We ran DFT-PBEsol on gamma-Zn3P2O8 and found that its shortest Zn–neighbor distance in the first coordination shell is 1.935 Å and its maximum distance from Zn to its first-shell neighbors is 2.225 Å. We ran DFT-PBEsol on MgHg3Zn4S8 [Pm, monoclinic] and found that its shortest Zn–neighbor distance in the first coordination shell is 2.307 Å and its maximum distance from Zn to its first-shell neighbors is 2.393 Å. We ran DFT-PBEsol on CaMgZn4As4 [P2/m, monoclinic] and found that its shortest Zn–neighbor distance in the first coordination shell is 2.478 Å and its maximum distance from Zn to its first-shell neighbors is 2.923 Å. When Cd2SnZnO4 [Pm, monoclinic] is calculated with r²SCAN+D3(BJ), the shortest Zn–neighbor distance in the first coordination shell is 1.926 Å and the maximum distance from Zn to its first-shell neighbors is 2.024 Å.